the B2 C3 Th3 (011) surface (P2/m) was studied in DFT (r2SCAN), where its surface energy equals 1.58 J m⁻².
Within DFT (r2SCAN), the Ca1 Na1 P1 (110) surface (F-43m) is found to have a surface energy of 0.67 J m⁻².
The (101) surface of MnAl2Te4 (I-42m) was studied in r2SCAN+rVV10, where its surface energy equals 0.53 J m⁻².
the Hf1 N6 Ta3 (30-1) surface (P21/m) was studied in DFT (r2SCAN), where its surface energy equals 1.09 J m⁻².
Within DFT (r2SCAN), the Rh1 Zr5 (011) surface (Cmcm) is found to have a surface energy of 1.87 J m⁻².
Within DFT (r2SCAN), the Ca2 Ge3 Pd4 (021) surface (Cmce) is found to have a surface energy of 0.96 J m⁻².
Within r2SCAN+rVV10, the Ba1 Si1 Te3 (111) surface (P-1) is found to have a surface energy of 0.30 J m⁻².
Within DFT (r2SCAN), the Ge1 Ir1 O4 (100) surface (Cmmm) is found to have a surface energy of 1.22 J m⁻².
The (20-1) surface of RbRh5S8 (C2/m) was studied in DFT (r2SCAN) (remark: may be polar), where its surface energy equals 0.58 J m⁻².
the Fe7 Mn2 (10-11) surface (P-3m1) was studied in DFT (r2SCAN), where its surface energy equals 2.23 J m⁻².
Within DFT (r2SCAN), the antifluorite Rb2O (111) surface (Fm-3m) is found to have a surface energy of 0.20 J m⁻².
Within DFT (r2SCAN), the B2 Fe6 Ge1 (012) surface (C2/m) is found to have a surface energy of 2.13 J m⁻².
Within DFT (r2SCAN), the (001) surface of Li3SrPd (I4mm) is found to have a surface energy of 0.37 J m⁻².
the Ni1 Re1 (100) surface (P4/mmm) was studied in DFT (r2SCAN), where its surface energy equals 2.77 J m⁻².
The (111) surface of C6H5OF (P21) was studied in r2SCAN+rVV10, where its surface energy equals 0.19 J m⁻².
Within DFT (r2SCAN), the Fe1 Li3 O7 Si2 (10-11) surface (P63) (remark: may be polar) is found to have a surface energy of 1.44 J m⁻².